First-principles data

| formula | symmetry | case | method | remark | maximum dynamically screened moment of a d shell in the paramagnetic state [Bohr magnetons] | largest instantaneous d-electron local moment [Bohr magnetons] |
|---|---|---|---|---|---|---|
| calcium fluorotitanate (CaTiF₆) | C2/m | Lu_Ca center, 1/4 substitution | PBEsol+DMFT | doubtful: the run may have ended in a false, metastable or unconverged electronic or spin state | 0.014 | 0.894 |